First-principles data

formula  system  functional  remark  result
amorphous Al2O3 capped with amorphous HfO2  O atom (bonded to 3 Hf at 2.05 to 2.14 Å; 5.1 Å from the defect's centre; 5.8 Å into the amorphous HfO2 from the other interface) at an O vacancy (charge 0; 5.1 Å into the amorphous HfO2 from the interface) in a stack  PBEsol ΔSCF on HSE06 geometries  atoms' shifts narrowly missed their lab check; one small model of the interface  ΔBE (O 1s, same atom, with defect minus without) -0.04 eV; O 1s binding-energy shift excluding final-state screening, vs. the same atom with no defect -0.02 eV; contribution of final-state screening to the oxygen 1s XPS shift compared with the same atom without the defect -0.02 eV
amorphous HfO2 on amorphous In3GaZn2O8  O atom (bonded to 1 Ga at 1.87 Å and 2 In at 2.07 to 2.22 Å; 3.4 Å from the defect's centre; 3.1 Å into the amorphous In3GaZn2O8 from the interface) at an O vacancy with added 2 H (charge +2; 1.3 Å into the amorphous In3GaZn2O8 from the interface) in a stack  PBEsol ΔSCF on HSE06 geometries  atoms' shifts narrowly missed their lab check; one small model of the interface  O 1s core-level shift with respect to the mean binding energy in the interior of a-In3GaZn2O8 without the defect 0.16 eV; initial-state (IS) core-level shift ΔE_IS of O 1s, with the mean binding energy inside the defect-free amorphous In3GaZn2O8 taken as zero 0.31 eV; O 1s CLS, screening part (ref. mean line inside defect-free a-In3GaZn2O8) -0.15 eV
a-In-Zn-O (cation ratio In:Zn = 1:5)  O atom (of a hydroxyl; neighbours Zn at 1.93 Å (which has 4 O), Zn at 1.93 Å (4 O); H at 1.022 Å; 1.02 Å from the defect) at interstitial H (charge -1; as a hydroxyl; nearest metals Zn at 2.4 Å, Zn at 2.6 Å, Zn at 2.7 Å, Zn at 2.9 Å and Zn at 3.0 Å)  r²SCAN ΔSCF  a learned potential made the glass; it may ionize in a larger cell; metals trap two of the electrons, and in HSE06 such forms are almost never as stable as charge +1; without the cell's charged background, about 0.2 eV higher per unit of positive charge  core-electron binding energy shift ΔCEBE of O 1s from the O mean in the defect-free film 0.34 eV
amorphous InGaZn4O7 capped with amorphous HfO2  O atom (bonded to 1 H at 0.98 Å, 1 Ga at 1.99 Å and 1 In at 2.20 Å; bonded to the added H; 5.3 Å into the amorphous InGaZn4O7 from the interface) at Al on Zn's site with added H (charge +2; 3.6 Å into the amorphous InGaZn4O7 from the interface) in a stack  r²SCAN ΔSCF on HSE06 geometries  atoms' shifts narrowly missed their lab check; one small model of the interface  O 1s core-level shift with respect to the mean binding energy in the interior of a-InGaZn4O7 without the defect 1.96 eV
bare W(110) surface  O atom (in C5H7CuO2; bonded to C and Cu) of the adsorbed product of the step Cu(acac)2 → Cu(acac)* + acac*, coverage = 0.88/nm2  r²SCAN ΔSCF on r²SCAN+rVV10 geometries  not checked against measurements; the product may have lower forms  shift in O 1s core ionisation energy (binding energy plus adsorbate-free surface work function) relative to oxygen attached to 2 H in H2O gas -3.71 eV; initial-state O 1s binding energy shift (vs. O bound to 2 H in gaseous H2O, work function of the adsorbate-free surface added) 1.39 eV; final-state (FS) term of the O 1s CLS (ref. O bound to 2 H in H2O gas, adsorbate-free surface WF added) -5.10 eV
a-In–Ga–Zn–O with cation ratio In:Ga:Zn = 3:2:1  O atom (of a hydroxyl; neighbours In at 2.17 Å (which has 6 O), In at 2.19 Å (6 O), In at 2.34 Å (5 O); H at 0.992 Å; 0.99 Å from the defect) at interstitial H (charge -1; as a hydroxyl; nearest metals In at 2.5 Å, In at 2.6 Å, Ga at 2.6 Å, In at 2.6 Å and In at 2.8 Å)  r²SCAN ΔSCF  a learned potential made the glass; it may ionize in a larger cell; metals trap two of the electrons, and in HSE06 such forms are almost never as stable as charge +1; without the cell's charged background, about 0.2 eV higher per unit of positive charge  core-electron binding energy shift ΔCEBE of O 1s from the O mean in the defect-free film 1.01 eV
SiO2 on the polar faces of 4H-SiC  O atom (bonded to 2 Si at 1.60 to 1.61 Å with an angle of 150°; 3.1 Å from the defect's centre; 3.6 Å into the amorphous SiO2 from the interface at the Si face (0001) of 4H-SiC) at an O vacancy with added 2 H (charge 0; 1.0 Å into the amorphous SiO2 from the interface at the Si face (0001) of 4H-SiC) in a stack  HSE06 ΔSCF  atoms' shifts narrowly missed their lab check; one small model of the interface  ΔBE (O 1s, same atom, with defect minus without) -0.16 eV
Al2SiO5 on (0001)-oriented GaN  O atom (bonded to 1 Si at 1.66 Å and 1 Al at 1.70 Å with an angle of 148°; 3.3 Å from the defect's centre; 1.2 Å into the amorphous Al2SiO5 from the interface at the N face (000-1) of GaN) at an N dangling bond (backed by three Ga) with O in place of the N (charge 0; 1.2 Å into the GaN from the interface at the N face (000-1) of GaN) in a stack  HSE06 ΔSCF  atoms' shifts narrowly missed their lab check; one small model of the interface  O 1s core-level shift with respect to the mean binding energy in the interior of a-Al2SiO5 without the defect -0.89 eV